First-principles data

formula	symmetry	case	functional	B_0 [GPa]	measured
Ba2CaMoO6	I4/m	-	vdW-DF-C09	123	-
rock-salt SnP	-	-	PBE	72	-
cubic VC	Fm-3m, No. 225	at the lattice parameters of TaC	PBEsol	110	-
In2ScAlO4	P-3m1	-	r2SCAN	140	-
hexagonal WSi2	P6_422, No. 181	at the lattice parameters of TaSi2	PET-OMat-S (machine-learned potential)	150	unstrained WSi2 (I4/mmm): bulk modulus 222 GPa
orthorhombic W2MoS9	Cmmm, No. 65	-	PET-OMAD-S (machine-learned potential)	74	-
In3AlSb3As	R3m	-	PBE	42	-
Sc2GaAlO6	R3	-	MACE-MPA-0 (machine-learned potential)	187	-
EuCo3Ag2	P6/mmm	-	PET-OMat-S (machine-learned potential)	96	-
monoclinic ordered Ta0.5Nb0.5WAs4	Cm, No. 8	-	PET-MAD-S 1.6 (machine-learned potential)	121	-
rhombohedral ordered In0.5Ga0.5AlSe3	R3, No. 146	-	MACE-MPA-0 (machine-learned potential)	59	-
NaLaTi2O6	P4/mmm	-	PBEsol	192	-
gray tin (Sn)	-	-	r2SCAN	44	bulk modulus 42.5 GPa (semiconducting form)
orthorhombic Co2PtNi	Cmmm, No. 65	-	MACE-MPA-0 (machine-learned potential)	221	-
rhombohedral ordered In0.25Ga0.75As0.25Sb0.75	R3m, No. 160	-	PET-OMAD-S (machine-learned potential)	49	-
tetragonal MnFePtNi9	P4mm, No. 99	-	MACE-MPA-0 (machine-learned potential)	202	-
rhombohedral Sr2LaTaO6	R-3, No. 148	-	SevenNet-l3i5 (machine-learned potential)	116	-
tetragonal Fe2PtPd	P4/mmm, No. 123	-	MACE-MPA-0 (machine-learned potential)	180	-
Pb	Fd-3m	at 1.5 GPa	PET-OMAD-S (machine-learned potential)	36	Pb (Fm-3m) at ambient pressure: bulk modulus 41 GPa (approximate value)
tetragonal Li5ZrNAs2	P4/mmm, No. 123	-	MACE-MPA-0 (machine-learned potential)	64	-
tetragonal ordered Cd0.5Hg0.5Te	P-4m2, No. 115	-	PBE+D3(BJ)	40	-
monoclinic ordered InP0.5As0.25Sb0.25	Cm, No. 8	-	PET-OMAD-S (machine-learned potential)	54	-
MgAg2La	Fm-3m	-	vdW-DF-C09	67	-
trigonal ZrCr2N3	P-3m1, No. 164	-	PET-OMat-S (machine-learned potential)	182	-